Calculated properties

According to a tunnelling model on HSE06 + spin-orbit coupling, a-Ti0.50(Si,Ge)0.50/Si0.5Ge0.5 (contact sample 9, dopant: As on Ge, plane 5, site 3, NN: 3 Ge, 1 Si) has a common logarithm of the specific contact resistance ρc in Ω·cm² of -9.51.

According to r²SCAN (our DFT code, on VASP's structure), the B-doped a-Ti0.50Si0.50/Si contact (wide-cell sample 1, dopant on Si site 8 in plane 5, with 4 Si neighbors) has a segregation energy E_seg from the bulk of -0.664 eV and a ΦBn shift of 0.432 eV.

According to LDA (SIESTA, unrelaxed, minimal basis), a Σ5(310) copper grain boundary with carbon segregated to interstitial position 2 and the host atom at the spacious site removed has a GB resistance-area product (RA) of 1.278 fΩ m².

According to a tunnelling model on r²SCAN (VASP, relaxed), the In-doped a-Ti0.50(Si,Ge)0.50/Si0.5Ge0.5 contact (wide sample 1, dopant on Si site 1 in plane 3, coordination: 2 Ge + 2 Si) has a common logarithm of the specific contact resistance ρc in Ω·cm² of -9.26.

At the PET-MAD (a learned potential) level, O on Ru(0001) exposed to 30 L O2 at 200 K shows an adsorption energy of the last-adsorbed oxygen atoms of -2.10 eV and an average O adsorption energy of -3.05 eV.

At the PET-MAD (a learned potential) level, atomic oxygen on the Hf monolayer supported on Ru(0001) shows an oxygen adsorption energy (θ = 1/4 ML) of -6.24 eV, a differential O adsorption energy from 1/4 to 1/2 ML of -4.67 eV, an adsorption energy of oxygen on increasing the coverage from 1/2 to 1 ML of -4.44 eV and a surface-normal vibrational wavenumber of O at 1/4 ML of 574 cm⁻¹.

According to PET-MAD (a learned potential), H hopping along O-Al(for Si⁴⁺)-O in amorphous SiO2, model A (around 12: Si-O-Si 123° and 154°) at -4.0% strain has an energy difference for the hop (final minus initial) of 0.388 eV and a migration barrier of 0.774 eV.

At the PET-MAD (a learned potential) level, the Ir Σ5(210) grain boundary co-doped with one C atom in void 1 and one Cl atom in place of Ir at the roomy site shows a segregation energy normalised per defect of -1.94 eV and a GB excess volume of 3.25 angstrom.

At the PET-MAD (a learned potential) level, O2 on an O-precovered, Pt(111)-supported V monolayer (3/8 ML O, remote from the pair) shows an O2 dissociation barrier of 0.00 eV and an O2 adsorption energy (dissociative) of -12.0 eV.

At the kinetic Monte Carlo on r²SCAN (VASP) level, O adsorbed on monolayer Pt on Ir(111) after exposure to 3 L of O2 at 400 K shows an O coverage of 0.00 ML.

At the PET-MAD (a learned potential, grain ang: 18, relaxed ang: 13) level, the Ru(11-23) GB with S_i at site 2 and S_i at site 3 shows a segregation energy normalised per defect of -1.68 eV, a grain boundary energy of -0.346 J m⁻² and a GB excess volume of 1.03 angstrom.

At the PET-OMATPES (a learned potential) level, a Σ5(210) grain boundary in Co with B in hole 1 and O in hole 2 and O for its roomy atom shows a segregation energy normalised per defect of -1.66 eV, a grain boundary energy of -4.28 J m⁻² and a GB excess volume of 2.62 angstrom.

According to BEEF-vdW (Quantum ESPRESSO), O/Co(0001) at +3% strain has an oxygen adsorption energy (θ = 1/4 ML) of -2.73 eV, a differential O adsorption energy from 1/4 to 1/2 ML of -1.97 eV, an adsorption energy of oxygen on increasing the coverage from 1/2 to 1 ML of -1.15 eV and a surface-normal vibrational wavenumber of O at 1/4 ML of 446 cm⁻¹.

At the PET-MAD (a learned potential) level, O/W(110) at +4% strain shows an oxygen adsorption energy (θ = 1/4 ML) of -4.95 eV, a differential O adsorption energy from 1/4 to 1/2 ML of -5.03 eV, an adsorption energy of oxygen on increasing the coverage from 1/2 to 1 ML of -4.45 eV and a surface-normal vibrational wavenumber of O at 1/4 ML of 467 cm⁻¹.

According to PET-MAD (a learned potential), C hopping along C(for Si²⁺)-O-Si²⁺ at a Si(001)/SiO2 interface, model A (across 7: Si-O-Si 138°) at -6.0% strain has a formation energy referenced to the atom in crystalline Si of 1.86 eV and an energy difference for the hop (final minus initial) of 1.27 eV.

At the PET-MAD (a learned potential) level, the Si⁰–Si²⁺–O diffusion pathway for oxygen at the interface between (001) silicon and SiO2 (model B, entry 44: Si–Si = 2.35 Å, Si–O–Si = 149°) shows an energy difference for the hop (final minus initial) of 5.70 eV and a migration barrier of 6.06 eV.

According to PET-MAD (a learned potential), the Si⁰→Si¹⁺→O hop of antimony at the (111)-oriented Si/SiO2 interface (structural model A, entry no. 40, Si–Si = 2.33 Å, Si–O–Si = 140°) with +5.0% applied strain has an energy difference for the hop (final minus initial) of 0.912 eV and a migration barrier of 1.38 eV.

At the r²SCAN (VASP, on a learned potential's structure) level, P hopping along Si²⁺-S(for O)-Si⁴⁺ at a Si(001)/SiO2 interface, model B (across 29: Si-O-Si 160°) with charge +1 shows an energy difference for the hop (final minus initial) of -0.409 eV and a migration barrier of 0.252 eV.

At the r²SCAN level, As substituting for Si in plane 4 (site 2, 4 Si neighbors) at the a-Ti0.50Si0.50/Si interface, sample 11 shows an extra volume due to the impurity atom of 1.95 Å3, a remaining energy difference once the dopant is removed of 0.00030 eV and a magnitude of the volume change remaining once the dopant is removed of 0.12 Å3.

According to PET-MAD (a learned potential), As hopping along Si³⁺-O-Si³⁺ at a rough Si(001)/SiO2 interface (across 21: Si-O-Si 146°) has a formation energy referenced to the atom in crystalline Si of 4.05 eV and a migration barrier of 0.328 eV.

According to BEEF-vdW (Quantum ESPRESSO), O2/Ir(111) (clean surface) has an O2 dissociation barrier of 0.00 eV and an O2 adsorption energy (dissociative) of -3.17 eV.

According to PET-MAD (a learned potential), Mo Σ3(111) GB + V_Mo (loose site) has a segregation energy normalised per defect of -2.64 eV and a GB excess volume of 0.201 angstrom.

At the r²SCAN (VASP, relaxed, k points: 4) level, P for Si in plane 5 (site 1, with 4 Si as neighbours) at a contact of amorphous Ti0.50Si0.50 on Si, sample 3 shows a segregation energy E_seg from the bulk of -0.0313 eV, a ΦBn shift of -0.388 eV and an extra volume due to the impurity atom of -3.38 Å3.

According to OrbMol (a learned potential, on PBE0 structures), CO2 leaving H3Si-OCOF has a reaction barrier height ΔE‡ of 0.968 eV and an E(products) − E(reactants) of -0.872 eV.

According to PET-OMATPES (a learned potential), the Σ5(210) Co GB co-doped with N (interstitial position 1) and P (compact substitutional position) in a cell 2 times the base size has a segregation energy normalised per defect of -0.688 eV, a grain boundary energy of 0.714 J m⁻² and a GB excess volume of 0.686 angstrom.

At the r²SCAN level, a Σ = 11 (113) boundary in copper whose 2-fold supercell contains a monovacancy at the most spacious atomic site and a substitutional sulfur impurity at the most compressed one shows a segregation energy normalised per defect of -0.399 eV, a grain boundary energy of 0.642 J m⁻², a GB excess volume of 1.19 angstrom and a GB resistance-area product (RA) of 0.8787 fΩ m².

According to PET-MAD (a learned potential), a Σ3 twist (110) grain boundary in Mo with S for its roomy atom, in a 2-fold cell has a segregation energy normalised per defect of -0.796 eV, a grain boundary energy of 0.35 J m⁻² and a GB excess volume of 0.354 angstrom.

According to PET-MAD (a learned potential), a Σ3 twist (110) grain boundary in Cu, second form, with its roomy atom taken out and its tight atom taken out, in a 2-fold cell has a segregation energy normalised per defect of -0.369 eV, a grain boundary energy of 1.27 J m⁻² and a GB excess volume of 0.415 angstrom.

At the OrbMol (a learned potential, on PBE0 structures) level, the insertion of SiFCl into the H3C–SnH3 bond shows an energy barrier of the insertion reaction of 72.46 kJ mol⁻¹, a ΔE of reaction of -171.27 kJ mol⁻¹ and a S–T splitting of the inserting fragment of 282.35 kJ mol⁻¹.

According to PET-MAD (a learned potential), O/Re(0001) at +1% strain has an oxygen adsorption energy (θ = 1/4 ML) of -4.99 eV, a differential O adsorption energy from 1/4 to 1/2 ML of -4.81 eV, an adsorption energy of oxygen on increasing the coverage from 1/2 to 1 ML of -3.88 eV and a surface-normal vibrational wavenumber of O at 1/4 ML of 533 cm⁻¹.

According to r²SCAN (our DFT code, relaxing), the Cu Σ3(111) CSL boundary with O solute in interstitial void no. 3 (3-fold simulation cell) has a segregation energy normalised per defect of -0.248 eV, a grain boundary energy of -0.222 J m⁻², a GB excess volume of 0.633 angstrom and a GB resistance-area product (RA) of 1.895 fΩ m².

At the r²SCAN level, a Σ3(112) grain boundary in Mo with O for its roomy atom, in a 2-fold cell shows a segregation energy normalised per defect of -0.267 eV and a GB excess volume of 0.616 angstrom.